DFT results

| Formula | System | Functional | Remark | Result |
|---|---|---|---|---|
| the gas-phase reaction HfCl4 + SiF(OSiH3)3 → HfCl3F + SiCl(OSiH3)3 | second reactant: a molecular model of a fluoride; surface modeled: silica | r²SCAN-D4//ωB97X-D3(BJ) | not checked against measurements | reaction enthalpy at 298 K 27.8 kJ/mol |
| gas-phase protolysis Rh(C2H4)2Cp + HCOOH → Rh(C2H4)2(HCOO) + CpH | - | ωB97M-V//ωB97X-D3(BJ) | this method missed its lab check on transition metals' reaction enthalpies | reaction enthalpy at 298 K 78.0 kJ/mol; Gibbs energy of reaction at 100 °C and 1 bar 76.0 kJ/mol; Gibbs energy of reaction at 200 °C and 1 bar 75.5 kJ/mol; Gibbs energy of reaction at 300 °C and 1 bar 75.1 kJ/mol; Gibbs energy of reaction at 400 °C and 1 bar 74.7 kJ/mol |
| gas-phase reaction B(nPr)Cl2 → BHCl2 + propene | - | ωB97M(2)//PBE0-D3(BJ) | not checked against measurements | reaction enthalpy at 298 K 135.1 kJ/mol |
| gas-phase reaction Ru(EtCp)(dmpd) → Ru(dmpd) + EtCp | dmpd: 2,4-dimethylpentadienyl | r²SCAN-D4//PBE0-D3(BJ) | not checked against measurements | reaction enthalpy at 298 K 489.7 kJ/mol |
| gas-phase abstraction Cu(iPr-amd) + H → Cu(CH3CH(CH3)NC(CH3)NC(CH3)CH3) + H2 | iPr-amd: N,N'-diisopropylacetamidinate | ωB97M-V//ωB97X-D3(BJ) | this method missed its lab check on transition metals' reaction enthalpies | reaction enthalpy at 298 K -88.1 kJ/mol; Gibbs energy of reaction at 100 °C and 1 bar -93.3 kJ/mol; Gibbs energy of reaction at 200 °C and 1 bar -95.5 kJ/mol; Gibbs energy of reaction at 300 °C and 1 bar -97.8 kJ/mol; Gibbs energy of reaction at 400 °C and 1 bar -100.2 kJ/mol |
| gas-phase reaction Zn(C2H5)(acac) → Zn(C2H5)(CH3) + CH3C(O)CHCO | acac: acetylacetonate | optB88-vdW//PBE0-D3(BJ) | not checked against measurements | reaction enthalpy at 298 K 205.4 kJ/mol |
| the gas-phase reaction CF3C(O)CCOH → CF3C(O)CCO + H | - | ωB97M(2)//PBE0-D3(BJ) | not checked against measurements | reaction enthalpy at 298 K 298.1 kJ/mol |
| gas-phase reaction RuO4 + Si(OOH)(OSiH3)3 → RuO3(OOSi(OSiH3)3)(OH) | second reactant: a molecular model of a hydroperoxide; surface modeled: silica | ωB97M-V//ωB97X-D3(BJ) | not checked against measurements; a species has a lower, rearranged form | reaction enthalpy at 298 K 74.1 kJ/mol; Gibbs energy of reaction at 100 °C and 1 bar 145.1 kJ/mol; Gibbs energy of reaction at 200 °C and 1 bar 164.7 kJ/mol; Gibbs energy of reaction at 300 °C and 1 bar 184.2 kJ/mol; Gibbs energy of reaction at 400 °C and 1 bar 203.5 kJ/mol |
| gas-phase insertion pathway from SiCl4 + SiCl2 to Si2Cl6 | - | PBE0-D3(BJ)//ωB97X-D3(BJ) | - | reaction enthalpy at 298 K -158.4 kJ/mol |
| gas-phase reaction GeH3Br → GeH2 + HBr | - | ωB97M(2)//PBE0-D3(BJ) | not checked against measurements | reaction enthalpy at 298 K 226.5 kJ/mol |
| gas-phase reaction Ti(N(CH3)2)4 + C6H5OH → Ti(OC6H5)(N(CH3)2)3 + HN(CH3)2 | second reactant: a molecular model of a phenolic hydroxyl; surface modeled: an oxidised carbon mask, or a resist | PW6B95-D3(BJ)//ωB97X-D3(BJ) | not checked against measurements | reaction enthalpy at 298 K -76.4 kJ/mol |
| gas-phase reaction Si(CH3)2(N(CH3)2)2 + Si(OH)(NH2)3 → Si(CH3)2(N(CH3)2)(OSi(NH2)3) + HN(CH3)2 | second reactant: a molecular model of a silanol on nitride; surface modeled: silicon nitride | ωB97M-V//ωB97X-D3(BJ) | not checked against measurements | reaction enthalpy at 298 K -68.1 kJ/mol; Gibbs energy of reaction at 100 °C and 1 bar -63.3 kJ/mol; Gibbs energy of reaction at 200 °C and 1 bar -61.5 kJ/mol; Gibbs energy of reaction at 300 °C and 1 bar -59.5 kJ/mol; Gibbs energy of reaction at 400 °C and 1 bar -57.4 kJ/mol |